DFT results

formula	space group	system	theory	result
ordered MoAs0.75P0.25	Pm	-	optPBE-vdW	density of states within about 0.4 eV of the Fermi level 0.685 states/eV per atom; energy of mixing from MoAs and MoP in the Pnma structure 8.331 meV/atom
Al5S6	C2/m	-	LDA	density of states within about 0.4 eV of the Fermi level 0.244 states/eV per atom
B2 VRu	Pm-3m	point defect Sn_V, 1 in 16	PBEsol	density of states within about 0.4 eV of the Fermi level 1.501 states/eV per atom
W2Ru3Ni	P1	-	optB88-vdW	density of states within about 0.4 eV of the Fermi level 1.084 states/eV per atom
Y3AgAl3Ge2	P31m	neutral point defect V_Y, 27-atom cell	LDA	density of states within about 0.4 eV of the Fermi level 0.431 states/eV per atom
V2CS2	R-3m	point defect As_S, 1 in 14	r2SCAN+rVV10	density of states within about 0.4 eV of the Fermi level 0.353 states/eV per atom
HfTa2WSi2	Fmm2	point defect Al_Si, 1 in 12	r2SCAN+SOC	density of states within about 0.4 eV of the Fermi level 0.526 states/eV per atom
Ta5BGe3	P63/mcm	neutral point defect V_Ge, 36-atom cell	HSE06	density of states within about 0.4 eV of the Fermi level 0.329 states/eV per atom
Cu2ZnSnSe3Te	Cm	Mg substituting for Zn, 1 in 4	PBEsol	density of states within about 0.4 eV of the Fermi level 0.153 states/eV per atom
V2CoGa	P4/mmm	point defect Ru_Co, 1 in 8	r2SCAN	density of states within about 0.4 eV of the Fermi level 0.757 states/eV per atom; spin polarisation near the Fermi level 11.58 %; net spin moment of the cell 12.27 μB; largest spin moment on one atom 1.606 μB
Mg2Ti3AlS8	R-3m	-	MS1	density of states within about 0.4 eV of the Fermi level 0.458 states/eV per atom; spin polarisation near the Fermi level 97.65 %; largest spin moment on one atom 0.839 μB
TiAuIn2	P4/mmm	-	PBEsol	density of states within about 0.4 eV of the Fermi level 0.545 states/eV per atom
CaCu2Zn3	P6/mmm	-	HSE06	density of states within about 0.4 eV of the Fermi level 0.367 states/eV per atom
Nb6WIr	Amm2	-	HSE06	density of states within about 0.4 eV of the Fermi level 0.538 states/eV per atom; shear modulus (Hill average) 72.29 GPa; Young's modulus (Hill average) 196.1 GPa; Poisson's ratio (Hill average) 0.356
HfPt8	I4/mmm	neutral O interstitial, 27-atom cell	r2SCAN-L	density of states within about 0.4 eV of the Fermi level 0.883 states/eV per atom
Hf2Zr2TaS10	P-3m1	neutral point defect V_Zr, 45-atom cell	HSE06+D3(BJ)	density of states within about 0.4 eV of the Fermi level 0.297 states/eV per atom